First-principles data

| formula | system | functional | remark | log10 of the forward rate constant in s⁻¹ (200 °C, per site at unit coverages) | log10 of the forward rate constant in s⁻¹ (300 °C, per site at unit coverages) | log10 of the forward rate constant in s⁻¹ (400 °C, per site at unit coverages) |
|---|---|---|---|---|---|---|
| reaction MoCp2Cl2* + B* → MoCp2Cl* + BCl* on Mo(110) precovered with 24.0 B per nm² | 1.75 nm² cell | harmonic transition-state theory on r2SCAN+rVV10//rev-vdW-DF2 | the same calculation in rev-vdW-DF2 missed its lab check on clean surfaces' barriers; the search may have missed a lower arrangement of the layer; the path may rise further; only an estimate, as no saddle converged; may be too fast, as any rise to the separated fragments isn't counted | 0.6 | 2.7 | 4.3 |